DFT results

Within PBE+D3(BJ), a 2D slab of NbOS (2L, θ = 180°, O-over-hollow registry) is found to have a density of states N(E) averaged over approximately E_F ± 0.2 eV of 1.197 states/eV per atom and an interlayer binding energy of the bilayer of 0.455 J/m^2.
Within PBE+D3(BJ), Cd2ZnHgS2Se2 [R3m] (1 + 1 superlattice) is found to have a formation energy of -0.5 eV/atom.